Calculated properties

- Hf₃VS₈ (C2/m, monoclinic): r2SCAN+rVV10 electrons per atom (filled shells, Hf 5d) 2.6, electrons per atom (filled shells, V 3d) 3.5, band centre from the Fermi level (filled shells, V 3d) -2.42 eV, electrons per atom (filled shells, S 3p) 4.5, band centre from the Fermi level (filled shells, S 3p) -2.58 eV
- delafossite YCuO₂ (R3̄m, rhombohedral), holes: HSE06 with spin–orbit coupling highest power factor over relaxation time (900 K) 74 ×10¹⁰ W/(m K² s)
- Ba2ZrTaS6 (P21/c), electrons: HSE06 with spin–orbit coupling Seebeck coefficient at 300 K (doping 1e+20 per cm³) -8 μV/K
- Sr2HoReO6 (Fm-3m): r2SCAN Curie Weiss temperature without 4f moments 186 K
- ZrCuGeAs (P4/nmm): r2SCAN with spin–orbit coupling (remark: The undoped crystal's own electrons and holes change the coefficient by 10 μV/K or more up to 10²¹ per cm³ at 300 K, up to 10²¹ at 600 K and up to 10²¹ at 900 K, and the second set's often at heavier doping and lower temperature too. Those values, of which some even have their sign reversed, hang on the overlap, and on giving electrons and holes the same relaxation time. r2SCAN can close a real gap) undoped Seebeck coefficient (300 K) -8 μV/K
- NbRh2Au (P4/mmm), 197Au Mössbauer spectrum: r2SCAN quadrupole splitting (Au) -0.70 mm/s, field gradient Vzz (Au) -6.59 ×10²¹ V/m², field gradient's asymmetry (Au) 0.00
- Ruddlesden–Popper Sr3Ti2O7 (I4/mmm), interstitial Ti, in the growth that favours it most: r2SCAN with HSE06 band edges (remark: further charges may be stable) formation energy with Fermi level in mid gap -3.90 eV
- Ba2YGaS5 (P-1), holes: r2SCAN with spin–orbit coupling highest power factor over relaxation time (600 K) 12 ×10¹⁰ W/(m K² s), highest power factor over relaxation time (900 K) 17 ×10¹⁰ W/(m K² s)
- manganese disulfate (P1̄, triclinic): r2SCAN+U+rVV10 shifted to the HSE06 gap refractive index at 589 nm (at 45° from c) 2.10, refractive index at 589 nm (at 18° from b) 2.24, refractive index at 589 nm (at 48° from a) 2.57
- Y₂MnIr₃Si₄ (P4̄m2, tetragonal): r2SCAN with spin–orbit coupling orbital moments (spins along c, Y) -0.002 μB, orbital moments (spins along c, Mn) 0.041 μB
- Fe3B (Cmcm): r2SCAN with spin–orbit coupling magnetic anisotropy constant 0.25 MJ/m³, magnetic anisotropy energy 0.021 meV per magnetic atom, magnetic anisotropy field 0.30 T, magnetic hardness parameter 0.26, bound on the energy product 436 kJ/m³ [expt.: Fe3B (phase not stated): magnetic anisotropy constant = -0.3 MJ/m³ (298 K)]
- KCa₂CeBr₈ (P2/m, monoclinic): r2SCAN+U shifted to the HSE06 gap onset of direct absorption at 1 per μm 5.86 eV, calculated onset above band gap 1.02 eV, onset of direct absorption at 10 per μm 7.50 eV, direct absorption at 589 nm 0.00 per μm, efficiency of an ideal solar cell 0.5 μm thick by direct absorption 0.0 %
- BaPdO3 (P63cm): r2SCAN electron Frohlich coupling 3.41, electron polaron binding 125 meV, electron polaron mass 4.1 m_e
- LiF (Fm-3m): LAK bulk modulus 78 GPa [expt.: bulk modulus = 69.8 GPa (298 K, adiabatic)]
- La4GeP2 (Cmcm): r2SCAN+rVV10 resistivity times mean free path along worst axis 501 ×10⁻¹⁶ Ω m²
- α-quartz-type aluminum orthophosphate, temperature: 300 K: r2SCAN frequency below which heat is carried (90%) 270 cm-1
- TlPbVBr₆ (P312, trigonal): r2SCAN with spin–orbit coupling orbital moments (spins along c, V) 0.002 μB, orbital moments (spins along c, Br) 0.002 μB, orbital moments (spins along [1 −1 0], Br) 0.002 μB
- Nb₆FeSn (Pm3̄, cubic): r2SCAN with spin–orbit coupling magnetic anisotropy constant 0.11 MJ/m³, magnetic anisotropy energy 0.10 meV per magnetic atom
- Hf5Co2Ir (I4/mcm): r2SCAN quadrupole coupling size (Ir) 40.8 MHz, highest NQR line (Ir) 20.4 MHz
- Ba₈Sr₆Ir (R3̄, rhombohedral), 193Ir Mössbauer spectrum: r2SCAN quadrupole splitting (Ir) -0.76 mm/s, field gradient Vzz (Ir) -4.92 ×10²¹ V/m², field gradient's asymmetry (Ir) 0.00
- FeRh₂Zn (P4/mmm, tetragonal): r2SCAN with spin–orbit coupling magnetic anisotropy constant -0.31 MJ/m³, magnetic anisotropy energy -0.10 meV per magnetic atom
- Ca₅TaN₄F₂ (Amm2, orthorhombic): r2SCAN net moment 0.00 μB per atom
- Mn₂Pd₉In (P4/mmm, tetragonal): r2SCAN with spin–orbit coupling magnetic anisotropy constant 0.089 MJ/m³, magnetic anisotropy energy 0.051 meV per magnetic atom
- Pb2ZrTiO6 (R3m), Sb on Ti's site: DD-RSH-CAM (remark: this method failed its lab check on such levels) transition level below conduction band (+1/0) 1.15 eV